Simulation summary

diamond cubic Si, substitutional cobalt, charge 0, spin 1/2, about C3v symmetry, nucleus: Si with 4 Si at 2.35 to 2.38 Å, 3.81 Å from the atom with the most spin, mean of 6 alike / HSE06 (remark: not fully relaxed; may be spin-contaminated) / ∫(ρ↑ − ρ↓) dV over the atom's Voronoi cell: -0.023 electrons / p-orbital spin population in the atom's PAW sphere: -0.009 electrons / atomic d spin population ρ_d (PAW sphere): -0.001 electrons